First-principles data

compound, system, theory, remark, oxygen-17 quadrupolar coupling C_Q [MHz]
low-density a-InGaZnO4 (ρ = 4.75 g/cm³), "O atom (bonded to 3 In; 3.43 Å from the defect) at an O vacancy holding one H (charge -1; as H on metal; the missing O was bonded to 3 In; nearest metals In at 2.0 Å, In at 2.2 Å, In at 2.3 Å, Ga at 3.2 Å and Zn at 3.6 Å)", LAK on r²SCAN geometries, "such values missed their lab check; a learned potential made the glass; it may ionize in a larger cell; metals trap two of the electrons, and in HSE06 such forms are almost never as stable as charge +1", 4.88